{"formula": "hexagonal boron nitride", "case": "vacancy–Be complex (V_N–Be_B)", "xc": "DFT-HSE06", "Eb for Fermi level at the valence band maximum (isolated defects minus complex) [eV]": 2.45, "Eb for Fermi level in the middle of the gap (isolated defects minus complex) [eV]": 2.98, "Eb for Fermi level at the conduction band minimum (isolated defects minus complex) [eV]": 0.66, "Eb for neutral defects (isolated defects minus complex) [eV]": 5.64}
{"formula": "polar orthorhombic hafnium oxide", "sg": "Pca21", "case": "Si–Sc complex (Si_Hf–Sc_Hf)", "xc": "DFT-r2SCAN", "Eb for Sc_Hf^- + Si_Hf^+ ⇌ (Sc_Hf–Si_Hf)^0 (isolated defects minus complex) [eV]": 0.34, "Eb for Sc_Hf^- + Si_Hf^0 ⇌ (Sc_Hf–Si_Hf)^- (isolated defects minus complex) [eV]": 0.16, "Eb for Sc_Hf^- + Si_Hf^- ⇌ (Sc_Hf–Si_Hf)^2- (isolated defects minus complex) [eV]": 0.10, "Eb for Sc_Hf^- + Si_Hf^2- ⇌ (Sc_Hf–Si_Hf)^3- (isolated defects minus complex) [eV]": -0.09}